DFT results

formula & case & theory & remark & nuclear quadrupole coupling constant C_Q of ¹⁷O [MHz] \\
\hline
low-density a-InGaZnO$_4$ (ρ = 5.24 g/cm³) & O atom (bonded to 2 In and 2 Zn; to 1 In and 2 Zn without the defect; 3.17 Å from the defect) at an O vacancy (charge +2; the missing O was bonded to 3 In and 1 Zn; nearest metals In at 2.4 Å, In at 2.6 Å, Zn at 2.8 Å, In at 3.2 Å and Zn at 3.3 Å) & LAK on r2SCAN geometries & such values missed their lab check; a learned potential made the glass; includes a lasting rearrangement of the glass & 1.73 \\